Computed values

BeSiTe4Tl2, (100) surface slab, thickness ≈ 8 Å, indices referred to the ordered cell | HSE06 | calculated Eg^dir: 1.173 eV
MgO4S [I41/amd, #141], (110) slab, film thickness 9.3 Å | mTASK (remark: doubtful: the result may have an error that comes from the set-up or the analysis) | calculated Eg^dir: 8.367 eV